Computed values

At the derived from a search for surface states (r²SCAN) level, Be1 Cu2 S2 Se2 Si1 [No. 1] (remark: may differ on a face or cut of like energy; a learned potential puts a cut that couldn't be used 0.09 J/m² lower) shows a share of the crystal's semilocal gap that the face keeps of 7 %.
At the derived from a search for surface states (r²SCAN) level, Mg2CdZn2S5 [Pmm2] (remark: may differ on a face or cut of like energy) shows a share of the crystal's semilocal gap that the face keeps of 99 %.
According to derived from a search for surface states (r²SCAN), Ga4 O7 Ra1 [No. 176] (remark: may differ on a face or cut of like energy) has a share of the crystal's semilocal gap that the face keeps of 86 %.
According to derived from a search for surface states (r²SCAN), Al1 Cu1 S1 Se1 [No. 24] (remark: may differ on a face or cut of like energy) has a share of the crystal's semilocal gap that the face keeps of 100 %.
At the derived from a search for surface states (r²SCAN) level, B1 GaN shows a share of the crystal's semilocal gap that the face keeps of 53 %.
According to derived from a search for surface states (r²SCAN+rVV10), ordered ZnTe0.75Se0.25 [No. 215] has a share of the crystal's semilocal gap that the face keeps of 100 %.
At the derived from a search for surface states (r²SCAN) level, Ga2Ge2O7 [C2/c] (remark: may differ on a face or cut of like energy) shows a share of the crystal's semilocal gap that the face keeps of 89 %.
At the derived from a search for surface states (r²SCAN+rVV10) level, MgGeP2 [I-42d] (remark: may differ on a face or cut of like energy) shows a share of the crystal's semilocal gap that the face keeps of 70 %.
At the derived from a search for surface states (r²SCAN) level, Ag2 Mg1 S1 Se3 Si1 [No. 8] shows a share of the crystal's semilocal gap that the face keeps of 100 %.
According to derived from a search for surface states (r²SCAN), zincblende BeSe [No. 216] has a share of the crystal's semilocal gap that the face keeps of 91 %.
According to derived from a search for surface states (r²SCAN), Ag1 Au1 Ge1 Ra1 S4 [No. 5] has a share of the crystal's semilocal gap that the face keeps of 100 %.
According to derived from a search for surface states (r²SCAN+rVV10), Al2 Sr1 Te4 [No. 97] has a share of the crystal's semilocal gap that the face keeps of 100 %.
At the derived from a search for surface states (r²SCAN) level, kotoite-type Mg3(BO3)2 shows a share of the crystal's semilocal gap that the face keeps of 84 %.
At the derived from a search for surface states (r²SCAN) level, Ga2 Te3 [No. 9] shows a share of the crystal's semilocal gap that the face keeps of 80 %.
According to derived from a search for surface states (r²SCAN+rVV10), Al4 Cd1 Hg1 Te8 [No. 5] has a share of the crystal's semilocal gap that the face keeps of 70 %.
At the derived from a search for surface states (r²SCAN+rVV10) level, Al2 Cd1 Te4 [No. 7] shows a share of the crystal's semilocal gap that the face keeps of 78 %.
At the derived from a search for surface states (r²SCAN) level, ZnAl2P2S [P3m1] shows a share of the crystal's semilocal gap that the face keeps of 72 %.
At the derived from a search for surface states (r²SCAN) level, CaMg2AsP [P2/c] shows a share of the crystal's semilocal gap that the face keeps of 100 %.
At the derived from a search for surface states (r²SCAN) level, orthorhombic MgSiN2 (remark: may differ on a face or cut of like energy) shows a share of the crystal's semilocal gap that the face keeps of 57 %.
According to derived from a search for surface states (r²SCAN), O8 Si1 Te3 [No. 206] (remark: a learned potential puts a cut that couldn't be used 0.29 J/m² lower) has a share of the crystal's semilocal gap that the face keeps of 45 %.
At the derived from a search for surface states (r²SCAN) level, TlGaTe2 [C2] (remark: a learned potential puts a cut that couldn't be used 0.13 J/m² lower) shows a share of the crystal's semilocal gap that the face keeps of 90 %.
According to derived from a search for surface states (r²SCAN), Be2 Mg1 Te4 Zn1 [No. 10] (remark: may differ on a face or cut of like energy) has a share of the crystal's semilocal gap that the face keeps of 80 %.
At the derived from a search for surface states (r²SCAN) level, C4 Mg1 Sr1 [No. 134] (remark: may differ on a face or cut of like energy) shows a share of the crystal's semilocal gap that the face keeps of 80 %.
At the derived from a search for surface states (r²SCAN) level, Ba2(SO4)2·H2O [No. 152] (remark: may differ on a face or cut of like energy) shows a share of the crystal's semilocal gap that the face keeps of 90 %.
At the derived from a search for surface states (r²SCAN) level, Ag4 Ge3 H12 I12 P4 Sn1 [No. 1] shows a share of the crystal's semilocal gap that the face keeps of 100 %.
According to derived from a search for surface states (r²SCAN+rVV10), Al1 Cu1 P4 Si2 [No. 82] (remark: may differ on a face or cut of like energy) has a share of the crystal's semilocal gap that the face keeps of 23 %.
According to derived from a search for surface states (r²SCAN), Be1 N4 Si2 Zn1 [No. 26] has a share of the crystal's semilocal gap that the face keeps of 92 %.
According to derived from a search for surface states (r²SCAN), Be4 Cd1 Mg1 Te8 Zn2 [No. 1] (remark: may differ on a face or cut of like energy) has a share of the crystal's semilocal gap that the face keeps of 100 %.